DFT results

Formula; Space group; Case; Functional; Remark; Result
AlIn7As8; Pmm2, No. 25; with the lattice vectors of In7AlSb8; DFT-PBEsol; -; "⟨d_NN⟩ 2.669 angstrom; avg. NN distance at the As site (8 neighbors) 3.189 angstrom"
AlNi2; Pnma, No. 62; with the lattice vectors of Pd2Al; DFT-r2SCAN; -; "⟨d_NN⟩ 2.593 angstrom; avg. NN distance at the Ni site (13 neighbors) 2.783 angstrom"
Cu3Ti2; P4/nmm, No. 129; shear strain of +1.12% between the [100] and [001] directions; DFT-r2SCAN; -; "⟨d_NN⟩ 2.559 angstrom; smallest first-neighbour distance of copper 2.520 angstrom; d_max from Cu to its first coordination shell 3.118 angstrom"
cubic perovskite FeSrO3; -; (111)-plane biaxial strain: +2%, cell clamped out of plane; DFT-r2SCAN; -; "⟨d_NN⟩ 2.100 angstrom; smallest first-neighbour distance of iron 1.943 angstrom; d_max from Fe to its first coordination shell 1.943 angstrom"
La2AlO2; I4/mmm; on the lattice of La2InO2; DFT-r2SCAN; -; "⟨d_NN⟩ 2.657 angstrom; avg. NN distance at the Al site (20 neighbors) 4.034 angstrom"
Ga2SSe2; P-3m1, No. 164; with the lattice vectors of Sb2SSe2; rev-vdW-DF2; -; "⟨d_NN⟩ 2.637 angstrom; avg. NN distance at the Ga site (6 neighbors) 2.717 angstrom"
PtVTe4; P2/m, No. 10; with the lattice vectors of TaPtTe4; rev-vdW-DF2; -; "⟨d_NN⟩ 2.725 angstrom; avg. NN distance at the V site (6 neighbors) 2.744 angstrom"
GaAl5SbAs5; Pmm2; +1.5% shear strain between [100] and [010]; DFT-HSE06; -; "⟨d_NN⟩ 2.481 angstrom; smallest first-neighbour distance of aluminum 2.468 angstrom; d_max from Al to its first coordination shell 2.611 angstrom"
ZnRh4Zr2Sc; R-3m, No. 166; (11-20)-plane biaxial strain: +3%, cell clamped out of plane; DFT-r2SCAN; -; "⟨d_NN⟩ 2.771 angstrom; smallest first-neighbour distance of zinc 2.802 angstrom; d_max from Zn to its first coordination shell 3.225 angstrom"
C8H4N2Se2; P21/c; on the lattice of C8H4N2S2; HSE06+D3; -; "⟨d_NN⟩ 1.280 angstrom; avg. NN distance at the Se site (2 neighbors) 1.870 angstrom"
HgSrBaGe; F-43m, No. 216; with the lattice vectors of BaSrHgSn; DFT-r2SCAN; -; "⟨d_NN⟩ 3.575 angstrom; avg. NN distance at the Ge site (8 neighbors) 3.575 angstrom"
HfCd4GeO8; C2/m, No. 12; with the lattice vectors of Zn4HfGeO8; DFT-r2SCAN; -; "⟨d_NN⟩ 1.936 angstrom; mean first-shell distance at the Cd site 2.108 angstrom"
SnF4; I-43m, No. 217; -; HSE06+D3; doubtful: two programs disagree under rev-vdW-DF2; "⟨d_NN⟩ 1.905 angstrom; lattice parameter a 5.190 angstrom; avg. NN distance at the Sn site (4 neighbors) 1.905 angstrom"
Mo4Se2TeS5; Cm, No. 8; with the lattice vectors of Zr4Se2TeS5; r²SCAN+rVV10; -; "⟨d_NN⟩ 2.410 angstrom; avg. NN distance at the Mo site (6 neighbors) 2.595 angstrom"
NiNb; P4/mmm, No. 123; with the lattice vectors of NbPd; DFT-r2SCAN; -; "⟨d_NN⟩ 2.797 angstrom; avg. NN distance at the Ni site (12 neighbors) 2.835 angstrom"
MoV2O8; Cmm2, No. 35; [100] axis strained by +1.5%, remaining dimensions unchanged; DFT-r2SCAN; -; "⟨d_NN⟩ 1.736 angstrom; smallest first-neighbour distance of molybdenum 1.703 angstrom; d_max from Mo to its first coordination shell 1.906 angstrom"
PbSr5Se6; P-31m, No. 162; with the lattice vectors of Sr5PbTe6; DFT-r2SCAN; -; "⟨d_NN⟩ 3.357 angstrom; avg. NN distance at the Se site (6 neighbors) 3.359 angstrom"
ZnCdSSe; R3m, No. 160; shear strain of +3.38% between the [1-100] and [0001] directions; DFT-r2SCAN; -; "⟨d_NN⟩ 2.437 angstrom; smallest first-neighbour distance of sulfur 2.322 angstrom; d_max from S to its first coordination shell 2.524 angstrom"
Al5CuIrTi; P3m1, No. 156; (0001)-plane biaxial strain: +3%, cell clamped out of plane; DFT-r2SCAN; -; "⟨d_NN⟩ 2.576 angstrom; smallest first-neighbour distance of iridium 2.535 angstrom; d_max from Ir to its first coordination shell 2.917 angstrom"
CoMn5; P-62m, No. 189; shear strain of +3% between the [0001] and [11-20] directions; DFT-r2SCAN; -; "⟨d_NN⟩ 2.388 angstrom; smallest first-neighbour distance of cobalt 2.389 angstrom; d_max from Co to its first coordination shell 2.462 angstrom"
Pd2CoNiSb8; P-1; +1.5% biaxial strain in the (001) plane, other dimensions held; DFT-r2SCAN; -; "⟨d_NN⟩ 2.592 angstrom; smallest first-neighbour distance of antimony 2.535 angstrom; d_max from Sb to its first coordination shell 2.869 angstrom"
rhombohedral Bi; -; shear strain of +1.5% between the [1-100] and [11-20] directions; DFT-r2SCAN; -; "⟨d_NN⟩ 3.071 angstrom; smallest first-neighbour distance of bismuth 3.071 angstrom; d_max from Bi to its first coordination shell 3.651 angstrom"
Cu2AgScF8; I-4, No. 82; (001)-plane biaxial strain: +3.6%, cell clamped out of plane; DFT-HSE06; -; "⟨d_NN⟩ 2.000 angstrom; smallest first-neighbour distance of scandium 2.130 angstrom; d_max from Sc to its first coordination shell 2.286 angstrom"
Ga2ZnV; I-4m2, No. 119; [001] axis strained by +2.4%, remaining dimensions unchanged; DFT-r2SCAN; -; "⟨d_NN⟩ 2.576 angstrom; smallest first-neighbour distance of zinc 2.576 angstrom; d_max from Zn to its first coordination shell 2.857 angstrom"
Hf3O5; C2/c, No. 15; with the lattice vectors of Ti3O5; DFT-r2SCAN; -; "⟨d_NN⟩ 1.975 angstrom; avg. NN distance at the Hf site (6 neighbors) 2.056 angstrom"
Fe2AgSbTe4; Aem2, No. 39; (001)-plane biaxial strain: +2.4%, cell clamped out of plane; DFT-PBEsol; -; "⟨d_NN⟩ 2.612 angstrom; smallest first-neighbour distance of iron 2.537 angstrom; d_max from Fe to its first coordination shell 2.600 angstrom"
Ga8As3Sb5; P3m1; +0.75% shear strain between [11-20] and [1-100]; DFT-r2SCAN; -; "⟨d_NN⟩ 2.547 angstrom; smallest first-neighbour distance of antimony 2.606 angstrom; d_max from Sb to its first coordination shell 2.673 angstrom"
PtSeO4; Cmcm, No. 63; with the lattice vectors of NiSeO4; DFT-r2SCAN; -; "⟨d_NN⟩ 1.856 angstrom; avg. NN distance at the Pt site (6 neighbors) 1.980 angstrom"
InPbGaF6; P312; on the lattice of InCdGaF6; DFT-r2SCAN; -; "⟨d_NN⟩ 2.033 angstrom; avg. NN distance at the Pb site (6 neighbors) 2.399 angstrom"
GeSeTe; -; sheet, +1% biaxial strain in its plane; DFT-r2SCAN; -; "⟨d_NN⟩ 2.667 angstrom; thickness d from the bottommost to the topmost atom 3.232 angstrom; smallest first-neighbour distance of tellurium 2.810 angstrom; d_max from Te to its first coordination shell 2.810 angstrom"
Hg2SiSe4; I-42m, No. 121; with the lattice vectors of Hg2SiS4; DFT-HSE06; -; "⟨d_NN⟩ 2.357 angstrom; mean first-shell distance at the Se site 2.257 angstrom"
GaMo2C; P-6m2, No. 187; shear strain of +0.75% between the [1-100] and [11-20] directions; DFT-r2SCAN; -; "⟨d_NN⟩ 2.315 angstrom; smallest first-neighbour distance of molybdenum 2.170 angstrom; d_max from Mo to its first coordination shell 2.172 angstrom"